Be₂TeSe [I-42d, tetragonal]
functional: r²SCAN
net magnetization: 0.00 μB/atom

MgCu₂GeTe₄ [I-42m, tetragonal]
functional: r²SCAN
electronic dielectric constant: 12.63
frequency of the lowest-lying optical mode: 50 cm⁻¹
maximum phonon frequency ω_max at Γ (with NAC): 269 cm⁻¹
maximum refractive index n over all polarization directions: 3.77
average Ge BEC: 2.19 e

HgSiN₂ [Pna2₁, orthorhombic]
functional: r²SCAN
κ_lat along the a axis at room temperature from the phonon Boltzmann equation in r2SCAN: 4.65 W/m-K
phonon thermal conductivity along b at room temperature from r²SCAN Boltzmann transport calculations: 5.56 W/m-K
lattice contribution to the c-axis thermal conductivity at room temperature from Boltzmann transport theory at the r2SCAN level: 5.27 W/m-K
r2SCAN BTE mean free path Λ_50 at 50% thermal conductivity accumulation at room temperature: 24.6 nm
average LTC at room temperature excluding isotope scattering, from r2SCAN Boltzmann transport calculations: 5.23 W/m-K
four-phonon scattering fraction for heat-carrying modes at room temperature from the Boltzmann transport equation with r2SCAN: 19.5 %

Ag₂ZnSnS₄ (silver zinc tin sulfide) [I-42m, tetragonal]
functional: G₀W₀@r²SCAN, with spin-orbit coupling where it matters, averaged at 300 K, over all directions
average hole effective mass (G0W0): 0.834 m₀

Ga₃CuTa₂ [P6₃/mmc, hexagonal]
functional: r²SCAN
shear modulus of elasticity: 111 GPa
modulus of elasticity in tension: 276 GPa

RhSbS [P2₁3, cubic]
functional: r²SCAN
electronic part of the relative permittivity at the r²SCAN level: 17.52

orthorhombic ZnSnN2 [Pna21]
functional: HSE06
κ_ph at room temperature along the most thermally conductive direction, from the BTE at the HSE06 level: 47.72 W/m-K

Ru₂CaC₂ [Fddd, orthorhombic]
functional: r²SCAN
volume per atom: 13.4 Å³/atom

GaInN₂ [Pmc2₁, orthorhombic]
functional: r²SCAN
κ_lat along the a axis at room temperature from the phonon Boltzmann equation in r2SCAN: 87.44 W/m-K
phonon thermal conductivity along b at room temperature from r²SCAN Boltzmann transport calculations: 62.54 W/m-K
lattice contribution to the c-axis thermal conductivity at room temperature from Boltzmann transport theory at the r2SCAN level: 70.17 W/m-K
r2SCAN BTE mean free path Λ_50 at 50% thermal conductivity accumulation at room temperature: 272.7 nm
average LTC at room temperature excluding isotope scattering, from r2SCAN Boltzmann transport calculations: 77.24 W/m-K
four-phonon scattering fraction for heat-carrying modes at room temperature from the Boltzmann transport equation with r2SCAN: 5.0 %

Zn₅Sr₂Si₃ [P4mm, tetragonal]
functional: r²SCAN, for the best-conducting or the mean polarisation
remark: above a zero of ε1 at 1.17 eV that is too damped to count
ħω_p of the lowest plasmon (most conductive polarisation or polarisation average): 13.39 eV

IrLaSr [Pnma, orthorhombic]
functional: r²SCAN
D_calc: 8.03 g cm⁻³
signed distance to the hull of all other phases (positive above): 37 meV atom⁻¹
atomization energy per atom: 4.78 eV per atom
D(E_F): 0.39 per eV per atom

CdGaSbTe [R3m]
functional: HSE06
κ_ph at room temperature along the most thermally conductive direction, from the BTE at the HSE06 level: 8.85 W/m-K